Calculated properties

## SnMo6S8 Chevrel phase, neutral tin on the molybdenum site (Sn_Mo), pure-element reservoirs, 30-atom supercell
r2SCAN results
remark: doubtful: it includes the strain energy of another functional's geometry
formation enthalpy: 2.94 eV